Calculations on MgCuBi (#216) (with the lattice vectors of MgNiBi) with optB86b-vdW yield a D(E) averaged from about 0.2 eV below to about 0.2 eV above EF of 0.171 states/eV per atom and a Fermi velocity averaged over the Fermi surface of 8.016 10⁵ m/s.
Calculations on CrMoB8 (#12) (+2% (010) biaxial strain) with DFT (PBE) yield a D(E) averaged from about 0.2 eV below to about 0.2 eV above EF of 0.092 states/eV per atom.
With MS2, we obtain for Zr2NbV2Re (#12) (+3% (010) biaxial strain) a D(E) averaged from about 0.2 eV below to about 0.2 eV above EF of 1.104 states/eV per atom.
With DFT (PBE), we obtain for ordered Zr0.5Ti0.5NbSi2 (#25) a D(E) averaged from about 0.2 eV below to about 0.2 eV above EF of 0.488 states/eV per atom.
Calculations on KScNb2O6 (Amm2) (on the lattice of KScTi2O6) with DFT (PBEsol) yield a D(E) averaged from about 0.2 eV below to about 0.2 eV above EF of 0.311 states/eV per atom.
Calculations on NiAs-type molybdenum mononitride (under uniaxial strain of +2.25% in the [0001] direction, other dimensions fixed) with DFT-LDA yield a D(E) averaged from about 0.2 eV below to about 0.2 eV above EF of 0.493 states/eV per atom, a Fermi velocity averaged over the Fermi surface of 6.908 10⁵ m/s and a longitudinal stress in uniaxial tension (+) or compression (−) of 18.69 GPa.
Calculations on B2 ScRu (12 GPa) with DFT (PBE) yield a D(E) averaged from about 0.2 eV below to about 0.2 eV above EF of 0.822 states/eV per atom and a Fermi velocity averaged over the Fermi surface of 5.641 10⁵ m/s.
With PBE+D3(BJ), we obtain for AuAlI4 (R-3m) (at 0.5 GPa) a D(E) averaged from about 0.2 eV below to about 0.2 eV above EF of 0.852 states/eV per atom.
With WC, we obtain for Ca3In (#225) (-2% (001) biaxial strain) a D(E) averaged from about 0.2 eV below to about 0.2 eV above EF of 0.680 states/eV per atom, a Fermi velocity averaged over the Fermi surface of 4.043 10⁵ m/s, a strain energy per atom of 2.384 meV atom⁻¹ and an average in-plane stress (σxx + σyy)/2 (tensile > 0) of -0.565 GPa.
Calculations on Na2LiNbO4 (#187) with DFT (r2SCAN) (remark: doubtful) yield a D(E) averaged from about 0.2 eV below to about 0.2 eV above EF of 0.440 states/eV per atom.
With DFT (PBE), we obtain for Co3PdSi4 (#146) (+2% (10-10) biaxial strain) a D(E) averaged from about 0.2 eV below to about 0.2 eV above EF of 0.450 states/eV per atom and a strain energy per atom of 9.261 meV atom⁻¹.
With PBE+D3(BJ), we obtain for HfZrVS6 (#156) (with the lattice vectors of HfZrVSe6) a D(E) averaged from about 0.2 eV below to about 0.2 eV above EF of 0.360 states/eV per atom, an electron spin polarization in an energy window around EF of 91.38 % and a maximum local spin moment of 1.227 Bohr magnetons.
Calculations on Mn3Ni3AsP2 (P-6) with DFT (PBEsol) yield a D(E) averaged from about 0.2 eV below to about 0.2 eV above EF of 0.627 states/eV per atom, an electron spin polarization in an energy window around EF of -58.71 % and a maximum local spin moment of 2.269 Bohr magnetons.
Calculations on WRuO4 (#65) with DFT (r2SCAN) yield a D(E) averaged from about 0.2 eV below to about 0.2 eV above EF of 0.433 states/eV per atom.
With DFT-LDA, we obtain for SnReTe4 (P2/m) a D(E) averaged from about 0.2 eV below to about 0.2 eV above EF of 0.499 states/eV per atom.
Calculations on V3Co (#223) with DFT (PBE) (remark: doubtful) yield a D(E) averaged from about 0.2 eV below to about 0.2 eV above EF of 0.778 states/eV per atom.
Calculations on ordered GaSb0.75As0.25 (#215) (+2% strain applied along the [001] axis) with PBE+D3(BJ) yield a D(E) averaged from about 0.2 eV below to about 0.2 eV above EF of 0.022 states/eV per atom.
Calculations on Ti (P6/mmm) (+0.5% uniaxial strain along [11-20]) with WC yield a D(E) averaged from about 0.2 eV below to about 0.2 eV above EF of 0.994 states/eV per atom and a Fermi velocity averaged over the Fermi surface of 2.194 10⁵ m/s.
Calculations on BaMg2Pb (#123) with LAK yield a D(E) averaged from about 0.2 eV below to about 0.2 eV above EF of 0.562 states/eV per atom and a Fermi velocity averaged over the Fermi surface of 5.645 10⁵ m/s.
Calculations on TiMo3N4 (#187) (+1.6% strain applied along the [11-20] axis) with DFT (PBE) yield a D(E) averaged from about 0.2 eV below to about 0.2 eV above EF of 0.455 states/eV per atom.
With WC, we obtain for Ti2NCl (#187) a D(E) averaged from about 0.2 eV below to about 0.2 eV above EF of 0.504 states/eV per atom and a Fermi velocity averaged over the Fermi surface of 2.638 10⁵ m/s.
Calculations on L12 Ni3Pt (+2.25% (001) biaxial strain) with DFT (r2SCAN) yield a D(E) averaged from about 0.2 eV below to about 0.2 eV above EF of 1.290 states/eV per atom, a Fermi velocity averaged over the Fermi surface of 2.805 10⁵ m/s, an electron spin polarization in an energy window around EF of -75.41 % and a maximum local spin moment of 0.884 Bohr magnetons.
Calculations on FePtNi2 (Pmmm) (+1.6% biaxial strain in the (001) plane) with WC yield a D(E) averaged from about 0.2 eV below to about 0.2 eV above EF of 1.138 states/eV per atom, a Fermi velocity averaged over the Fermi surface of 2.541 10⁵ m/s, an electron spin polarization in an energy window around EF of -58.04 % and a maximum local spin moment of 2.814 Bohr magnetons.
Calculations on fluorite-type AuIn2 with DFT (PBE) yield a D(E) averaged from about 0.2 eV below to about 0.2 eV above EF of 0.351 states/eV per atom and a Fermi velocity averaged over the Fermi surface of 11.45 10⁵ m/s.
Calculations on CrB-type ZrNi (-2.4% (001) biaxial strain) with DFT (PBEsol) yield a D(E) averaged from about 0.2 eV below to about 0.2 eV above EF of 0.747 states/eV per atom, a Fermi velocity averaged over the Fermi surface of 2.817 10⁵ m/s, a strain energy per atom of 10.26 meV atom⁻¹ and an average in-plane stress (σxx + σyy)/2 (tensile > 0) of -4.008 GPa.
Calculations on TiGeSi (#22) (+3% strain applied along the [001] axis) with DFT (r2SCAN) yield a D(E) averaged from about 0.2 eV below to about 0.2 eV above EF of 0.377 states/eV per atom.
With DFT (PBEsol), we obtain for Ru3Ir (P-3m1) (+2% biaxial strain in the (11-20) plane, other dimensions held) a D(E) averaged from about 0.2 eV below to about 0.2 eV above EF of 0.872 states/eV per atom, a strain energy per atom of 27.56 meV atom⁻¹ and an average in-plane stress (σxx + σyy)/2 (tensile > 0) of 15.76 GPa.
With rev-vdW-DF2, we obtain for PtMoTe4 (#187) a D(E) averaged from about 0.2 eV below to about 0.2 eV above EF of 0.450 states/eV per atom.
Calculations on Zr3NbC4 (#166) (under uniaxial strain of +2.4% in the [1-100] direction, other dimensions fixed) with DFT (PBE) yield a D(E) averaged from about 0.2 eV below to about 0.2 eV above EF of 0.275 states/eV per atom, a strain energy per atom of 9.876 meV atom⁻¹ and a longitudinal stress in uniaxial tension (+) or compression (−) of 10.48 GPa.
Calculations on EuCd2As2 (#164) (with the lattice vectors of BaCd2As2) with LDA (VWN) (remark: doubtful) yield a D(E) averaged from about 0.2 eV below to about 0.2 eV above EF of 0.203 states/eV per atom and an electron spin polarization in an energy window around EF of 82.37 %.
With DFT (PBE), we obtain for ScMnNi4In2 (#166) (-1.5% (0001) biaxial strain) a D(E) averaged from about 0.2 eV below to about 0.2 eV above EF of 0.596 states/eV per atom, an electron spin polarization in an energy window around EF of -21.48 %, a maximum local spin moment of 3.558 Bohr magnetons, a strain energy per atom of 5.311 meV atom⁻¹ and an average in-plane stress (σxx + σyy)/2 (tensile > 0) of -3.932 GPa.
With DFT (PBE), we obtain for Li2FeCoP2 (#115) (-0.5% (001) biaxial strain) (remark: doubtful: the average over energy may be far from the value at the Fermi level itself, and can even change the other way) a D(E) averaged from about 0.2 eV below to about 0.2 eV above EF of 0.235 states/eV per atom.